formula, symmetry, system, method, result
AuCu2Ge, "Pnma, #62", 197Au Mössbauer parameters, DFT (r2SCAN), quadrupole splitting ΔEQ of Au 0.43 mm/s; electric field gradient Vzz at Au 4.02 ×10²¹ V/m²; ηQ(Au) 0.29
Mn2Cr6V, "C2/m, #12", -, r2SCAN with spin–orbit coupling, mL(Mn) with the spin axis along [1 0 −0.39] 0.006 μ_B; Mn orbital moment for magnetization along the b axis 0.007 μ_B